Simulation summary

NbPS (001) in Immm, No. 71, 5.9 Å thin film | PET-OMat-S (machine-learned potential) | surface energy: 1.42 J/m²
SbAs (antimony arsenide) in R3m, No. 160, (11-20) facet, 14.2 Å thin film | r2SCAN meta-GGA | surface energy: 0.55 J/m²
In2PAs (11-20) in R3m, No. 160, 4.2 Å thin film | r2SCAN meta-GGA | surface energy: 0.52 J/m²
intermetallic Y2PtPdBi2 (11-20) in R3m, No. 160, 4.7 Å thin film | DFT (PBEsol) | surface energy: 1.11 J/m²
nickel indium antimonide (Ni2InSb) in Pmn2_1, No. 31, (100) facet, 5.8 Å thin film | DFT (PBEsol) | surface energy: 1.29 J/m²
wurtzite aluminum nitride (11-20) in P6_3mc, No. 186, 6.3 Å thin film | DFT (PBE) | surface energy: 2.19 J/m²
intermetallic W3Ag (010) in Cmmm, No. 65, 4.4 Å thin film | EAM (force field) | surface energy: 2.02 J/m²
BaSrZrTiO6 (100) in I-4, No. 82, 11.4 Å thin film | DFT (PBEsol) | surface energy: 1.10 J/m²